Calculated properties

Calculations on the gas-phase ion-pair formation e⁻ + SiH2(nBu) → SiH2⁻ + nBu⁺ (rearranged) + e⁻ with ωB97M-V//ωB97X-D3(BJ) (remark: not checked against measurements) yield a thermochemical threshold energy at 0 K of 8.47 eV. Calculations on tetragonal (P42/nmc) Hf0.5Zr0.5O2 with Al on 6.25% of the cation sites and compensating vacancies on 1.56% of the O sites (clamped to the polar phase's (111) plane at +3% biaxial strain, in its own lowest orientation, one quasi-random Hf15Zr15Al2O63 cell) with r2SCAN+rVV10 (remark: the tetragonal cell is distorted, and is tetragonal only on average) yield an effective coordination number of Al of 4.5, a mean bond length of Al of 1.863 Å, an effective coordination number of Hf of 5.9, a mean bond length of Hf of 2.099 Å, an effective coordination number of Zr of 6.7 and a mean bond length of Zr of 2.159 Å. With PBE0-D3(BJ)//ωB97X-D3(BJ), we obtain for the gas-phase dissociation TiCp(NMe2)3 → TiCp(NMe2)2 + NMe2 (remark: not checked against measurements) a bond dissociation energy at 0 K of 2.62 eV. Calculations on Cl⁻ formation from gaseous LaCl2(NCO) by electron-induced ion-pair dissociation, leaving LaCl(NCO)⁺ with r2SCAN-D4//ωB97X-D3(BJ) (remark: not checked against measurements) yield a thermochemical threshold energy at 0 K of 7.49 eV. With r2SCAN+rVV10, we obtain for Si(100)-(2×1), with one OH and one H on each dimer, and every OH on the same side of the row, after replacing 1.7 OH per nm² by Cl (1.18 nm² cell) a mean Bader charge before the modification (surface Si bonded to 1 Cl of the added atoms) of 0.78 e, a mean Bader charge after the modification (surface Si bonded to 1 Cl of the added atoms) of 0.55 e, a mean length of the intact back bonds to Si before the modification (surface Si bonded to 1 Cl of the added atoms) of 2.378 Å and a mean length of the intact back bonds to Si after the modification (surface Si bonded to 1 Cl of the added atoms) of 2.375 Å. Calculations on interstitial H near the interface of amorphous SiO2 on amorphous InGaZnO4 (model 2) (1.5 Å into the amorphous SiO2 from interface 1, bonded to 1 O at charge +1, bonded to 1 O at charge -1, Fermi level at the VBM of amorphous InGaZnO4, against H2 molecules) with r2SCAN (remark: one site in one model; includes a wider rearrangement of the stack; the H stays a proton, with its electrons on the stack's own atoms; not checked against measurements) yield a formation energy (charge -1) of 2.71 eV. Calculations on the reaction H* + H* → H2(g) (recombinative desorption) at facing atoms of two dimer rows (Si-H and Ge-H) on (001)-(2×1) surface of Si, clean away from the reaction site (2.36 nm² surface cell) with rev-vdW-DF2//r2SCAN+rVV10 (remark: not checked against measurements; a bare dimer is flat rather than buckled in some state; a state with two lone dangling bonds may have a lower, spin-polarized form; includes a rearrangement after desorption; its electronic state is in doubt) yield a desorption energy of the gaseous product of -0.68 eV. With PBE0-D3(BJ)//ωB97X-D3(BJ), we obtain for the gas-phase dissociative ionization e⁻ + GaMe2(OiPr) → GaMe2⁺ + OiPr + 2 e⁻ (remark: not checked against measurements) a thermochemical threshold energy at 0 K of 9.85 eV. With PBEsol on rescaled r2SCAN geometries, we obtain for a suspended (110)-oriented film, 1.05 nm in thickness, of RuAl (space group Pm-3m) (5-atomic-layer slab, ordered Cl adsorption on the top side at a coverage of 7.9 × 10¹⁴ atoms/cm², conduction along [001] at 300 K) (remark: not checked against measurements; functionals differ widely on its moments; the adsorbed atoms are so close that they probably repel and overlap) a ballistic conductance per width (Fermi level shifted by -0.2 eV) of 17.7 G₀/nm, a ballistic conductance per width (Fermi level shifted by -0.1 eV) of 17.2 G₀/nm, a ballistic conductance per width (Fermi level shifted by +0.1 eV) of 14.3 G₀/nm and a ballistic conductance per width (Fermi level shifted by +0.2 eV) of 11.2 G₀/nm. Calculations on Si on C's site near the interface of SiO2 on the polar faces of 4H-SiC (0.4 Å into the 4H-SiC from interface 2, the C face, (000-1), of 4H-SiC against SiO2, at a site bonded to 4 Si) with TASK (remark: one site in one model; a metastable level in HSE06; includes a wider rearrangement of the stack; not converged with the cell's size; the same calculation in HSE06 missed its lab check) yield a transition level above valence band of 4H-SiC (-1/-2) of 2.55 eV. With HSE06 ΔSCF on r2SCAN+rVV10 geometries, we obtain for an O atom (bonded to C, and to Si of the surface) of intact adsorbed acetic acid on dehydrated a-SiO2 surface carrying free OH groups (1.4 per nm²) alongside strained, exposed Si atoms (adsorbed at a surface density of 0.69 × 10¹⁴ per cm²) (remark: its lab check passed, but had no case like this; one small patch, and a learned potential made the glass; the surface is metastable, as it has a lower form; at best metastable, as a reacted form is lower) a core-level O 1s binding energy (from the vacuum level of the adsorbate-free surface, calibrated to one measured line) of 540.09 eV and a core-level O 1s binding-energy shift (relative to the substrate's own line) of 1.93 eV. With rev-vdW-DF2, we obtain for Pt substituting for one Ir atom at a depth of 0.3 Å in Al/Ir-terminated IrAl(110) a height of Pt above the clean surface's top atoms of -0.20 Å, a displacement of Pt from the lattice site of 0.05 Å, a distance from Pt to the nearest Al of 2.54 Å, a distance from Pt to the nearest Ir of 2.98 Å, a Bader charge of Pt of -1.88 e and a largest displacement of a host atom of 0.03 Å.